formula & symmetry & system & method & result & experiment \\
\hline
Rb2ZrTe2Se & Cmc21 & gap: HSE06, wavelength: 589, thickness: 500 & r2SCAN+rVV10 with independent particles and HSE06's gap, where absorption reaches 1 per μm & photon energy at which absorption reaches 1 per μm 1.87 eV & - \\
BaMn2P2 & I4/mmm & - & r2SCAN meta-GGA & density 4.82 g/cm³; energy above competing phases -225 meV/atom; cohesive energy 4.10 eV/atom & - \\
Na$_2$KB$_3$O$_6$ & #14 & - & HSE06 hybrid DFT & computed least direct gap 6.12 eV & - \\
Mg$_3$P$_2$ & #164 & - & r2SCAN meta-GGA & hole mass in the heaviest direction 1.63 mₑ; holes' distance to the next band at their edge 0.52 eV; electrons' least distance to the next band, among the states near their edge 3.02 eV; holes' least distance to the next band, among the states near their edge 0.42 eV; distance from the electrons' edge to the other spin's 0.00 eV; distance from the holes' edge to the other spin's 0.00 eV & - \\
PdNa$_2$H$_5$ & #123 & - & isotropic Eliashberg theory in r2SCAN & superconducting temperature by isotropic Eliashberg theory 0.0 K & - \\
Pd$_5$SiBi & #123 & - & r2SCAN meta-GGA & net moment 0.0 μB per atom & - \\
CoLaGe$_2$Si & #107 & - & r2SCAN meta-GGA & phonon-limited resistivity at 300 K along the best direction in r2SCAN 20.31 μΩ cm; ratio of the highest to the lowest resistivity by direction in r2SCAN 1.13; phonon-limited resistivity at 77 K by Ziman's formula in r2SCAN 2.86 μΩ cm; rise of the phonon-limited resistivity with temperature at 300 K in r2SCAN 0.378 % per K; Drude lifetime of the electrons at 300 K 15.1 fs; plasma energy in r2SCAN 3.84 eV & - \\
VNiCs$_2$I$_6$ & #225 & - & r2SCAN+rVV10 & volume 36 Å³ per atom & - \\
Fe3GeTe2 & P63/mmc & - & DFT (PBE) & density 6.75 g/cm³; energy above competing phases 21 meV/atom; cohesive energy 4.01 eV/atom; states at Fermi level 0.54 per eV per atom & density 7.3 g/cm³ (hexagonal, calculated from X-ray cell) \\
SnBi$_2$Se$_4$ & #12 & - & r2SCAN+rVV10 & energy of formation -0.4 eV per atom & - \\
BeCa$_2$Si$_3$N$_6$ & #1 & wavelength: 1064 & at 1064 nm, PBE carried to HSE06's gap by Miller's rule & largest phase-matched effective d at 1064 nm 1.96 pm/V; phase-matched d²/n³ at 1064 nm 0.405 pm²/V²; powder's d at 1064 nm 1.95 pm/V; largest d for like polarisations at 1064 nm 3.10 pm/V & - \\
Cs2AuF & P21/m & - & r2SCAN+rVV10 & energy of formation -1.5 eV per atom & - \\
NaCuS & Pnma & - & an independent-particle absorption spectrum (r2SCAN+rVV10, shifted to HSE06's gap) & birefringence at 589 nm 0.270; refractive index at 589 nm 2.70; computed height of the onset of absorption above the band gap 0.10 eV & - \\
NiTa$_2$H & #12 & - & r2SCAN meta-GGA & density 14.49 g/cm³; energy above competing phases -2 meV/atom; cohesive energy 5.98 eV/atom; states at Fermi level 0.56 per eV per atom & - \\
LiSbTe$_2$ & #227 & - & r2SCAN meta-GGA & volume 29 Å³ per atom & - \\
Cs2O2 & Immm & - & r2SCAN+rVV10 & hole mass in the heaviest direction 2.88 mₑ; holes' distance to the next band at their edge 0.73 eV; electrons' least distance to the next band, among the states near their edge 0.48 eV; holes' least distance to the next band, among the states near their edge 0.58 eV; distance from the electrons' edge to the other spin's 0.00 eV; distance from the holes' edge to the other spin's 0.00 eV & - \\